Computed values

According to optB88-vdW//r²SCAN+rVV10, the reaction O-H* + Hf(MeCp)2Me(OMe) → O-Hf(MeCp)2Me* + MeOH (Hf(MeCp)2Me(OMe) = methoxo(methyl)bis(methylcyclopentadienyl)hafnium) at a full inhibitor layer of bis(dimethylamino)dimethylsilane (bound by SiMe2(NMe2)2 + H* → SiC4H12N* + C2H7N; 1.7 per nm²), less one molecule per cell, on amorphous HfO2 with 6.7 OH per nm² (1.19 nm² cell) (remark: not checked against measurements; one patch of a glass that a learned potential made) has an E$_{TS}$ relative to the separated reactants of -0.61 eV, a reaction barrier from the adsorbed state of 1.10 eV, a transition-state energy difference between the inhibited and uninhibited surfaces (inhibited − uninhibited, each at its best site) of 0.16 eV and a reaction energy between isolated reactants and isolated products of -0.39 eV.
According to rev-vdW-DF2//r²SCAN+rVV10, the reaction N-H* + MoCl5 → N-MoCl4* + HCl at a full inhibitor layer of dichlorodimethylsilane (bound by SiMe2Cl2 + H* → SiC2H6Cl* + HCl; 2.6 per nm²), less one molecule per cell, on amorphous Si3N4 with 4.3 NH2 and 4.3 NH per nm² (1.16 nm² cell) (remark: not checked against measurements; its edge-sharing tetrahedra may be unusually reactive; one patch of a glass that a learned potential made; the slab has a lower form) has an E$_{TS}$ relative to the separated reactants of 0.07 eV, a reaction barrier from the adsorbed state of 1.12 eV, a transition-state energy difference between the inhibited and uninhibited surfaces (inhibited − uninhibited, each at its best site) of 0.91 eV, an energy of the adsorbed products relative to the separated reactants of -0.92 eV and a reaction energy between isolated reactants and isolated products of -0.60 eV.
At the ωB97M-V//r²SCAN+rVV10 level, the reaction butanal → C4H7O* + H* (as an enolate) on amorphous Al$_2$O$_3$ surface with an OH density of 7.2 nm⁻² (lateral cell area: 1.11 nm²) (remark: r2SCAN+rVV10 missed its lab check on barriers; one patch of a glass that a learned potential made; the slab has a lower form) shows an E$_{TS}$ relative to the separated reactants of -0.05 eV.
According to optB88-vdW//r²SCAN+rVV10, the reaction Mo(PhEt)2 → C16H19Mo* + H* (by C-H scission, on the surface's metal atoms; Mo(PhEt)2 = bis(ethylbenzene)molybdenum) at a full inhibitor layer of trimethoxy(propyl)silane (bound by Si(nPr)(OMe)3 → SiC5H13O2* + CH3O*; 1.7 per nm²), less one molecule per cell, on clean (100) surface of TiN (lateral cell area: 1.78 nm²) (remark: not checked against measurements; an unconfirmed saddle; its electronic state is in doubt) has an E$_{TS}$ relative to the separated reactants of 0.14 eV, a reaction barrier from the adsorbed state of 1.31 eV and a transition-state energy difference between the inhibited and uninhibited surfaces (inhibited − uninhibited, each at its best site) of 0.25 eV.
At the rev-vdW-DF2//r²SCAN+rVV10 level, the reaction Hf(NMe2)4 → C8H23HfN4* + H* (by C-H scission; Hf(NMe2)4 = tetrakis(dimethylamido)hafnium) at a full inhibitor layer of N,N-dimethylaniline (bound by PhNMe2 → C8H10N* + ½ H2; 1.9 per nm²) on bare Ru(0001) surface (lateral cell area: 1.57 nm²) (remark: not checked against measurements; the inhibitors move aside, over an unknown barrier) shows an E$_{TS}$ relative to the separated reactants of 0.78 eV, a reaction barrier from the adsorbed state of 1.55 eV, a transition-state energy difference between the inhibited and uninhibited surfaces (inhibited − uninhibited, each at its best site) of 3.61 eV and an energy of the adsorbed products relative to the separated reactants of 0.31 eV.
According to ωB97M-V//r²SCAN+rVV10 with a CCSD(T) cluster correction, the reaction O-H* + Si(nPr)(OMe)3 → O-Si(nPr)(OMe)2* + MeOH (Si(nPr)(OMe)3 = trimethoxy(propyl)silane) on methylated a-SiO$_2$ (SiOCH model) with 2.8 Si-CH$_3$ and 1.4 OH per nm² (lateral cell area: 1.45 nm²) (remark: r2SCAN+rVV10 missed its lab check on barriers; one patch of a glass that a learned potential made; the saddle covers only part of the step; the slab may have a lower form) has an E$_{TS}$ relative to the separated reactants of 0.19 eV.
According to rev-vdW-DF2//r²SCAN+rVV10, the reaction Mo(CO)6 → Mo(CO)5* + CO* at a full inhibitor layer of aniline (bound by aniline → C6H6N* + ½ H2; 2.0 per nm²), less one molecule per cell, on bare W(110) surface (lateral cell area: 1.48 nm²) (remark: not checked against measurements; from a constrained structure, not a true saddle; other bonds change too) has an E$_{TS}$ relative to the separated reactants of -5.23 eV and a transition-state energy difference between the inhibited and uninhibited surfaces (inhibited − uninhibited, each at its best site) of -0.39 eV.
At the r²SCAN+rVV10 level, the reaction [C4H9S]* + Ru(EtCp)2 → EtCp* + [C4H9S]Ru(EtCp) (Ru(EtCp)2 = bis(ethylcyclopentadienyl)ruthenium) at a full inhibitor layer of butanethiol (bound by BuSH → C4H9S* + ½ H2; 6.1 per nm²), less one molecule per cell, on bare Cu(111) surface (lateral cell area: 1.48 nm²) (remark: not checked against measurements; a higher saddle may lie on the way; an inhibitor lifts off the surface, over an unknown barrier; an unconfirmed saddle; includes a rearrangement of the surface; the top may be a constrained point on the way into the layer) shows an E$_{TS}$ relative to the separated reactants of 2.20 eV and a reaction barrier from the adsorbed state of 2.97 eV.